First-principles data

[GW (G0W0@PBE)] Zn2Cl3Br [P3m1]: calculated minimum direct band gap = 4.929 eV